Simulation summary

PBEsol run on (101)-oriented α-cristobalite SiO2 with 2.4 O–TMS and 2.4 OH surface groups per 100 Å², band of the symmetric Si-C stretch of CH3 bonded to Si (mixed with the motion of the slab's own bonds; 4 modes per cell), simulation cell of 1.6 nm² (remark: not checked against measurements; one of several forms of this termination; less sure, as it couples to atoms that were held) finished: IR intensity per cell with the field normal to the surface = 17 km/mol
r2SCAN+rVV10 run on otherwise H-passivated Si(001)-(2×1) surface, band of the rock of SiH2 bonded to Cl and Si (mixed with the motion of the slab's own bonds; one mode per cell) at the reacting site after the step SiH2Cl2(g) → SiH2Cl* + Cl* (at the two atoms of one dimer (bare Si and bare Si)), simulation cell of 2.4 nm² (remark: not checked against measurements; this method's intensities are noisy on Si and Ge, and weak ones by twofold or more; the product may have lower forms) finished: IR intensity per cell with the field normal to the surface = 0.9 km/mol
PBEsol run on β-Si3N4(0001) with surface densities of 6.0 nm⁻² for NH2 and 6.0 nm⁻² for NH, band of the Mo-N stretch of N bonded to Mo and Si (mixed with the twist of NH2 bonded to two Si; one mode per cell) at the reacting site after the step N-H* + MoCl5 → N-MoCl4* + HCl, simulation cell of 1.5 nm² (remark: not checked against measurements; the product may have lower forms) finished: IR intensity per cell with the field normal to the surface = 130 km/mol